Calculated properties

Within r2SCAN, an In atom (neighbours O at 2.01, 2.06, 2.06 and 2.15 Å; nearest metal Zn at 3.00 Å; 5.1 Å from the defect) at an O vacancy (charge +1; the missing O was bonded to 2 Ga and 2 Zn; nearest metals Ga at 1.7 Å, Ga at 1.9 Å, Zn at 2.5 Å, Zn at 3.3 Å and Zn at 3.7 Å) in InGaZnO4 in a low-density amorphous state at 5.24 g/cm³ (remark: not checked against measurements; a learned potential made the glass; this method's Ga and In couplings were 30 to 70% too small in two measured radicals; the isotropic part lacks core polarization; this form is never the stable one in HSE06) is found to have an isotropic hyperfine constant A_iso of ¹¹⁵In of 164 MHz, a ¹¹⁵In A-tensor principal value (smallest by absolute value) of 157 MHz, an A_mid(¹¹⁵In) (hyperfine principal value of intermediate magnitude) of 158 MHz and a largest-magnitude eigenvalue of the In-115 hyperfine matrix of 175 MHz.